According to r2SCAN+rVV10, the (100) surface plane of TaZn2N3 in Cmc21 has an E_surf of 1.34 J m⁻².

At the r2SCAN+rVV10, harmonic level, Th2BI2 in R-3m shows a lowest cell-doubling phonon frequency (r2SCAN, negative if imaginary) of 12 cm^-1, a r2SCAN wavenumber of the highest optical mode at Γ excluding the non-analytical term of 409 cm^-1, a frequency of the lowest-lying optic mode at the Brillouin-zone centre (r²SCAN, imaginary taken as negative) of 58 cm^-1, a centre of gravity of the r²SCAN vibrational density of states of 142 cm^-1, a zero-point energy (ZPE) calculated with r2SCAN of 26.4 meV atom⁻¹ and an upper-to-lower edge frequency ratio of the lowest phonon band gap (r2SCAN, 1 if no gap) of 1.89.

According to r2SCANh, Zn2SrO3 in Cmc21 has a magnetic moment of 0.00 μB per atom.

According to r2SCAN+rVV10, the (201) surface plane of In3AsSe3 in Cm has an E_surf of 0.55 J m⁻².

According to r²SCAN, Zr3N2 in R-3c has a hyperbolic window width ΔE of 0.00 eV, a metric chroma (C*) of 5, a perceptual lightness L* of 70, an a* (+ red, − green) of 5, a color coordinate b* of 0.0 and a lowest plasma energy Ep over electric-field directions of 2.69 eV.

According to HSE06 with spin-orbit coupling, Zn3CaTe4 in I-42m has a linear spin-splitting coefficient at the conduction band minimum (HSE06) of 0.08 eV Å, a relative weight of the Rashba component in the HSE06 conduction-band-edge spin texture of 0.00 %, a uniaxial spin fraction at the CB edge (HSE06) of 50 %, a HSE06 overall share of conduction-band-edge spins along a single axis of 50 %, a valley splitting energy at the top of the valence band with the HSE06 hybrid functional of 0.000 meV and a HSE06+SOC band gap indirectness (E_dir − Eg) of 0.00 eV.

According to an optimally tuned hybrid (PBE-based), 4H-PbI2 has a tuned amount of Fock exchange in the short range of 36.8 % and a spread of the WF selected for tuning of 3.57 Å².

At the r2SCAN+rVV10 level, ZrTe4 in P4/mcc shows a volume per atom of 31.7 Å³ per atom.

According to HSE06, U3CeO8 in Cmmm has a calculated band gap Eg of 1.66 eV.

According to r2SCAN+rVV10, AlCdAgTe3 in I-42d (temperature: 300) has a max. principal κL (300 K, BTE, r2SCAN) of 1.70 W/mK, an isotropic average of the lattice thermal conductivity tensor at room temperature without isotopic disorder (phonon Boltzmann equation, r2SCAN meta-GGA) of 1.62 W/mK, a relative weight of four-phonon processes in the scattering of heat-conducting phonons at room temperature (r2SCAN Boltzmann transport) of 21.4 %, a thermal-conductivity-weighted median phonon mean free path at room temperature from r2SCAN BTE calculations of 101.8 nm, an a-axis lattice thermal conductivity at room temperature (r2SCAN, phonon BTE) of 1.70 W/mK and a lattice thermal conductivity along the b axis at room temperature (BTE, r2SCAN) of 1.70 W/mK.

According to HSE06 with spin-orbit coupling where it matters, over all directions, CdSb2F8 in C2/m has an electron band mass of 1.25 m_e.

At the AMSET without the carriers' screening of phonons (r2SCAN's bands fitted to HSE06's, with spin-orbit coupling) level, YMoB4 in Pbam shows a fraction of hole scattering due to polar phonons in the pure crystal at 900 K of 84 %, a ratio of the maximum p-type power factor along the best axis to the worst-axis power factor at the same carrier concentration (AMSET, 900 K) of 9.0, a (S²σ)_max for hole doping along the highest-PF axis (AMSET, T = 900 K) of 181.9 μW/(cm K²), a σ (p = 10¹⁹ cm⁻³, 900 K, AMSET) of 236 S/cm and a μh (p = 10¹⁹ cm⁻³, 900 K, AMSET) of 67 cm²/Vs.

According to r2SCAN+DMFT at 600 K with a fixed double counting, Fe2NiB in Pnma has a resistivity change with the assumed scattering rate scaled by 0.1 of 7 % and a κel (DMFT, PM phase, T = 600 K) of 12.1 W/mK.

According to HSE06, Ca2SF2 in P-3m1 has an a-axis lattice thermal conductivity at room temperature (BTE, HSE06) of 4.71 W/mK, a lattice thermal conductivity κb at room temperature from HSE06 BTE calculations of 4.71 W/mK, a BTE-predicted c-direction phonon thermal conductivity κph at room temperature in HSE06 of 6.06 W/mK, a phonon MFP at 50% of cumulative κL at room temperature from the HSE06 Boltzmann transport equation of 11.5 nm, a mean lattice contribution to the thermal conductivity at room temperature with all elements monoisotopic (Boltzmann equation, HSE06) of 5.20 W/mK and a relative contribution of four-phonon processes to the scattering of heat-carrying modes at room temperature, from the Boltzmann transport equation with HSE06 of 13.5 %.

At the r²SCAN level, the (11-20) surface plane of In3Zr5C in P63/mcm shows an E_surf of 1.56 J m⁻².

At the r²SCAN level, Sc2CS in P63/mmc shows a magnetic moment of 0.00 μB per atom.

According to r²SCAN, the (311) surface plane of sulvanite NbCu3Te4 in P-43m (remark: may be polar) has an E_surf of 0.54 J m⁻².

At the r²SCAN level, Sb2Se2S in R-3m shows a theoretical density of 5.29 g/cm³, an energy relative to the most stable decomposition products of 31 meV atom⁻¹ and a cohesive energy of 2.88 eV atom⁻¹.

At the r²SCAN level, Al2PbO4 in Ama2 shows a r2SCAN phonon thermal conductivity κph in the direction of best heat conduction at room temperature of 2.75 W/mK.

According to HSE06, W3Bi2O12 in P21/c has an E_form of -1.85 eV atom⁻¹.

At the HSE06 with spin-orbit coupling where it matters, at 300 K level, BaGa2As2O7 in R32 shows a density of states effective mass for electrons mde with the HSE06 hybrid functional of 5.07 m_e.

According to r²SCAN, In3S4 in Fd-3m has a modulus of rigidity of 12 GPa and a tensile modulus of 33 GPa.

At the Ziman's formula (on r2SCAN's electron-phonon coupling, with PBEsol's spin-orbit correction) level, Ir2Ni in Immm shows a phonon-limited TCR at room temperature (r2SCAN, including any SOC correction) of 0.364 % per K.

At the r2SCAN, with independent particles level, Cu2PtSc3 in P-3m1 (gap: HSE06) shows an absorber thickness for OD = 3 at λ = 193 nm of 42 nm, a n_film(193 nm) of 1.75 and an imaginary part of the film's refractive index at 193 nm of 2.54.

According to r2SCAN+rVV10, MgNa6O4 in P63mc has a bulk elastic modulus of 60 GPa.

According to r²SCAN, Zn2SiS4 in I-4 (temperature: 300) has a lattice thermal conductivity along [001] at room temperature obtained by solving the BTE with r2SCAN force constants of 10.59 W/mK.

At the r²SCAN level, CoMoB in Pnma shows a bulk elastic modulus of 329 GPa.

At the r²SCAN level, NiTmGe in Pnma shows an unscreened plasma frequency ωp from the r²SCAN functional of 3.75 eV, a r2SCAN resistivity of a square wire of width 8 nm at room temperature of 35.7 micro-ohm cm, an electrical resistivity due to phonon scattering at 77 K, calculated with Ziman's formula and the r2SCAN functional of 6.05 micro-ohm cm, a Drude scattering time τ at room temperature of 10.1 fs, a phonon-limited temperature coefficient of resistivity α (r2SCAN, 300 K) of 0.354 % per K and a ratio of the largest to the smallest principal resistivity calculated with r2SCAN of 1.88.

At the r²SCAN level, Ti2In6O13 in R-3 shows a bulk elastic modulus of 162 GPa.

At the r²SCAN level, Heusler AlVNi2 shows an absolute reflectance anisotropy between polarizations at 633 nm of 0 points, an average interband ε2 from 800 to 2500 nm of 31.2, an average 700–1350 nm optical absorption per particle volume for a small spherical nanoparticle in water of 6.2 μm² per μm³ and an average 400–700 nm optical absorption per particle volume for a small spherical nanoparticle in water of 7.7 μm² per μm³.

According to r²SCAN, the (10-14) surface plane of Ni9Y2Gd in R-3m has an E_surf of 1.86 J m⁻².

When CdIn2S4 (Fd-3m) is measured, the smallest direct gap is 2.47 eV (300 K, photovoltaic effect) and the density is 4.93 g/cm³ (spinel). At the HSE06 level, CdIn2S4 in Fd-3m shows a calculated minimum direct energy gap of 2.36 eV, a theoretical density of 4.81 g/cm³ and an energy relative to the most stable decomposition products of -28 meV atom⁻¹.